DFT results

[scattering in proportion to the density of states in r2SCAN with spin-orbit coupling] Bi2SeCl in R-3m, no. 166: Seebeck coefficient S at 300 K and zero doping for a scattering rate proportional to the density of states = 25 μV K⁻¹, Seebeck coefficient α with DOS-proportional scattering at an n-type carrier density of 10²⁰ cm⁻³ and 300 K = -70 μV K⁻¹, p-type Seebeck coefficient S (10²⁰ cm⁻³, 300 K, DOS-proportional scattering) = 86 μV K⁻¹
[scattering in proportion to the density of states in r2SCAN with spin-orbit coupling] Li2BaMg2Si2 in R-3m, no. 166, temperature: 300: Seebeck coefficient S at 300 K and zero doping for a scattering rate proportional to the density of states = -12 μV K⁻¹
[scattering in proportion to the density of states in r2SCAN with spin-orbit coupling] zinc blende HgO, temperature: 300: Seebeck coefficient S at 300 K and zero doping for a scattering rate proportional to the density of states = -275 μV K⁻¹
[scattering in proportion to the density of states in r2SCAN with spin-orbit coupling] PrP in Fm-3m, no. 225: Seebeck coefficient S at 300 K and zero doping for a scattering rate proportional to the density of states = -6 μV K⁻¹, Seebeck coefficient α with DOS-proportional scattering at an n-type carrier density of 10²⁰ cm⁻³ and 300 K = -8 μV K⁻¹, p-type Seebeck coefficient S (10²⁰ cm⁻³, 300 K, DOS-proportional scattering) = -4 μV K⁻¹